DFT results

At the PBEsol level, a (110)-oriented film of MnTaTi (~11 Å thick) shows a N(E) within ~0.2 eV of EF of 0.824 states/eV per atom.
According to r2SCAN, the (100) surface of CdHg2Zn2Te5 [C2] (10.0 Å film) has a calculated lowest direct bandgap of 1.656 eV.
At the r2SCAN level, Cd_i⁰ in Cd3Se2Te [I-4m2] (30-atom simulation cell, with respect to the elemental phases) shows a defect formation energy of 2.25 eV.
According to r²SCAN+SOC, the (100) surface of AlAu2Ba6 [Fmmm] (film thickness 8.5 Å) has a work function of 2.44 eV.
At the PET-OMat-S (machine-learned potential) level, Vac_Ir⁰ in Ni5Ir4 [I4/mmm] (Ni-rich environment, 27 atoms per supercell) shows a defect formation energy of 2.00 eV.
According to HSE06, Ag_Mg (site 2 of 6) in ZnMg3O4 [R3m] (with 5.56% silver) has a calculated largest energy gap near the Fermi level of 2.352 eV, a calculated E_LUMO − E_HOMO of 1.520 eV, a net spin magnetization integrated over the cell of 1 μB and a highest spin magnetic moment among all atomic sites of 0.410 μB.
At the PBEsol level, Ag2CdSiS4 [I-42m] shows a θD from elastic constants of 239.2 K.
According to LAK, Ti_i⁰ in Ga2Ti3Hf [Pmc21] (24-atom simulation cell, with respect to the elemental phases) (remark: doubtful: it includes the strain energy of another functional's geometry) has a defect formation energy of 3.26 eV.